Calculated properties

1. one bromine atom introduced into the amorphous Ru50Ta50 structure, in one cell, at the highest saddle of the easiest endless path, with nearby atoms Ru 2.43, Ta 2.49, Ta 2.50, Ru 2.53, Ta 2.62, Ru 2.70, Ru 2.76 Å away: r2SCAN meta-GGA (remark: a learned potential made the glass) q_Bader(Br) -0.71 e, approximate partial volume of Br 22.3 Å^3, max. displacement u_max of the host atoms (reached by Ta) 0.94 Å
2. one bromine atom introduced into the amorphous Ta36Si14N50 structure, in one cell, at the highest saddle of the easiest endless path, with nearby atoms Si 2.23, Si 2.27, Ta 2.72, Ta 2.88, Ta 3.35, Ta 3.38, Ta 3.40 Å away: r2SCAN meta-GGA (remark: a learned potential made the glass) q_Bader(Br) -0.79 e, approximate partial volume of Br 12.3 Å^3, max. displacement u_max of the host atoms (reached by Ta) 1.83 Å
3. hydroxylated α-Al2O3(0001) termination with 15.3 μ-OH/nm², Br atom (in Br5Ta; bonded to Ta; accepting 2 H bonds from O; one of 5 alike) of reacted TaBr5 (turned into Br5HOTa (with OH from the slab, with no bond to the surface)), areal coverage of 0.73 per square nanometer: r2SCAN on r2SCAN+rVV10 geometries (remark: other products may be lower) Q_Bader of Br (ground state) -0.54 e, Br Bader charge (core-hole state, incl. hole charge) 0.08 e, Bader electron gain ΔN of the adsorbate in response to core ionization (overestimates the transferred charge) 0.13, spread of the Br 3d5/2 initial-state shifts across like atoms (highest minus lowest) 0.50 eV
4. Mo3Si (Pm-3n), Br trapped at a vacancy of Mo, Br next to 6 Mo and 3 Si: r2SCAN meta-GGA Br Bader charge -0.68 e, volume of the Br atom's Bader basin 16.5 Å^3
5. Al (Fm-3m), bromine diffusing interstitially, highest-energy transition state of 3D migration, Br neighboring 8 Al, host Al off-site: r2SCAN meta-GGA Br Bader charge -1.42 e, volume of the Br atom's Bader basin 23.2 Å^3